Computed values

Li2CaZrO4 (P-3m1) | SevenNet-l3i5 (machine-learned potential) (remark: doubtful: it includes the strain energy of another functional's geometry) | ΔE_f -2.46 eV/atom